Calculated properties

* ClGdO (space group R-3m, no. 166): r2SCAN+rVV10 largest atomic magnetic moment 6.86 μB, magnetic polarization J 0.00 T, magnetic energy difference ΔE = E_other − E_FM (lowest-energy other order) -4 meV per magnetic atom
* NaTcAs (space group P4/nmm): r2SCAN+rVV10 (remark: the magnetic order is undecided) largest atomic magnetic moment 0.70 μB, magnetic polarization J 0.00 T, absolute spin polarisation at the Fermi level 0.0 %, magnetic energy difference ΔE = E_other − E_FM (lowest-energy other order) -1 meV per magnetic atom
* F4FeNa2 (space group Cmmm, no. 65): r2SCAN+rVV10 (remark: the magnetic order is undecided) largest atomic magnetic moment 3.40 μB, magnetic polarization J 0.49 T, magnetic energy difference ΔE = E_other − E_FM (lowest-energy other order) 0.0 meV per magnetic atom
* I4O3W2 (space group C2/m, no. 12): HSE06+D3 largest atomic magnetic moment 0.29 μB, magnetic polarization J 0.00 T
* Fe2KO4Rb (space group I-4, no. 82): r2SCAN largest atomic magnetic moment 3.50 μB, magnetic polarization J 0.00 T, magnetic energy difference ΔE = E_other − E_FM (lowest-energy other order) -453 meV per magnetic atom
* Mn2O4Ti (space group Imma, no. 74): r2SCAN+U largest atomic magnetic moment 4.15 μB, magnetic polarization J 0.00 T, magnetic energy difference ΔE = E_other − E_FM (lowest-energy other order) -43 meV per magnetic atom [measured: Mn2O4Ti (spinel, Fd-3m): saturation moment per atom 0.0643 μB; Mn2O4Ti (α, P4122): ordered moment 4.8 μB (for Mn, Mn II and Mn III sites, neutron diffraction)]
* CrHf2Mn2N5 (space group R-3m, no. 166): r2SCAN+rVV10 largest atomic magnetic moment 3.57 μB, magnetic polarization J 0.00 T, magnetic energy difference ΔE = E_other − E_FM (lowest-energy other order) -366 meV per magnetic atom
* Ca2CoO6W (space group P2_1/c, no. 14): PBE largest atomic magnetic moment 2.46 μB, magnetic polarization J 0.00 T, magnetic energy difference ΔE = E_other − E_FM (lowest-energy other order) -22 meV per magnetic atom
* CrF6In (space group R-3, no. 148): r2SCAN+U (remark: the magnetic order is undecided) largest atomic magnetic moment 2.41 μB, magnetic polarization J 0.33 T, magnetic energy difference ΔE = E_other − E_FM (lowest-energy other order) 0.0 meV per magnetic atom
* Al4BaGe2Mo (space group P4/mmm, no. 123): r2SCAN largest atomic magnetic moment 0.89 μB, magnetic polarization J 0.00 T, absolute spin polarisation at the Fermi level 0.0 %, magnetic energy difference ΔE = E_other − E_FM (lowest-energy other order) -13.2 meV per magnetic atom
* CaF5Mn (space group C2/c, no. 15): r2SCAN+U+rVV10 largest atomic magnetic moment 3.25 μB, magnetic polarization J 0.00 T, magnetic energy difference ΔE = E_other − E_FM (lowest-energy other order) -20 meV per magnetic atom
* Eu2RuH6 (space group Fm-3m): r2SCAN largest atomic magnetic moment 6.76 μB, magnetic polarization J 1.57 T, magnetic energy difference ΔE = E_other − E_FM (lowest-energy other order) 13 meV per magnetic atom